First-principles data

r2SCAN meta-GGA gives the (112) surface of SrCuN (P42/mmc) a surface formation energy of 1.03 J/m². r2SCAN meta-GGA gives the (102) surface of Nb3Al (P4/mmm) a surface formation energy of 2.19 J/m². r²SCAN+rVV10 gives the (111) surface of Na4CdO3 (P21/c) a surface formation energy of 0.74 J/m². r2SCAN meta-GGA predicts that the (13-1) surface of LuBi2Pa3O12 (C2/m) has a surface formation energy of 0.77 J/m². r2SCAN meta-GGA predicts that the (103) surface of BaMgSbF (P4/nmm) has a surface formation energy of 0.58 J/m². r2SCAN meta-GGA predicts that the (11-22) surface of epsilon-TiO has a surface formation energy of 1.82 J/m². r2SCAN meta-GGA gives the (11-1) surface of monoclinic MoO2 (P21/c) a surface formation energy of 1.73 J/m². r²SCAN+U predicts that the (10-10) surface of SrMn7O8 (P3m1) has a surface formation energy of 0.79 J/m². r2SCAN meta-GGA gives the (112) surface of Pd9Pb (P4/mmm) a surface formation energy of 1.51 J/m². DFT (PBEsol) gives the (113) surface of TiCoPd2 (P4mm) a surface formation energy of 2.17 J/m². r2SCAN meta-GGA gives the (01-15) surface of HfTiFe3Ga (R3m) a surface formation energy of 2.29 J/m². r2SCAN meta-GGA predicts that the (10-12) surface of AlB2-type ThNi2 (spin-paired calculation) has a surface formation energy of 1.56 J/m².